formula  method  remark  reaction energy relative to isolated adsorbed species, without coadsorbate interactions [eV]
cyclo[C(C)CCCCHCH]* → CC(C)CHCHCC* on Ru(10-15)  rev-vdW-DF2  not checked against measurements  -0.89